First-principles data

Calculations on Zr2Mn3Ru (P63/mmc, No. 194) with r2SCAN yield an average Bader volume of Zr of 15.2 Å3, an average Bader volume of Mn of 15.1 Å3 and an average Bader volume of Ru of 21.9 Å3.
Calculations on CaLaAl (C2/m) with r2SCAN yield a heat of formation of -0.3 eV per atom.